Computed values

## clean TiN (100) facet, reaction [C12H28NSi]* + Ru(EtCp)2 → EtCp* + [C12H28NSi]Ru(EtCp)* (Ru(EtCp)2 = bis(ethylcyclopentadienyl)ruthenium) at a full inhibitor layer of (dimethylamino)dimethyl(octyl)silane (bound by SiMe2(nOct)(NMe2) → SiC12H28N* + ½ H2; 1.1 per nm²), lateral cell area: 1.78 nm²
rev-vdW-DF2//r2SCAN+rVV10 results
remark: not checked against measurements; from a constrained structure, not a true saddle; its electronic state is in doubt
Ea from the adsorbed state: 5.33 eV

## amorphous HfO2 surface with 6.7 F atoms per nm², reaction Mo(CO)6 → Mo(CO)5* + CO, lateral cell area: 1.19 nm²
rev-vdW-DF2//r2SCAN+rVV10 results
remark: r2SCAN+rVV10 missed its lab check on barriers; includes a rearrangement of the surface; one patch of a glass that a learned potential made; the slab has a lower form
Ea from the adsorbed state: 1.44 eV

## Si(100)-(2×1):NH2,H (one pair per dimer, NH2 confined to one side of the dimer row), reaction N-H* + RuO4 → N-RuO3(OH)*, lateral cell area: 1.18 nm²
r2SCAN+rVV10 results
remark: this method missed its lab check on barriers; a lower, reacted state exists; an electron probably moves on adsorption
Ea from the adsorbed state: 1.01 eV

## model ruthenium native oxide, disordered RuO2 on Ru(0001), OH density 3.8 per nm², reaction C2H3O2* → C2H3O* + O* at a full inhibitor layer of acetic acid (bound by AcOH + OH* → C2H3O2* + H2O; 3.8 per nm²), lateral cell area: 1.57 nm²
optB88-vdW//r2SCAN+rVV10 results
remark: r2SCAN+rVV10 missed its lab check on layers' densities and losses; a lower path may exist; its electronic state is in doubt; one patch of a glass that a learned potential made
activation energy barrier: 2.00 eV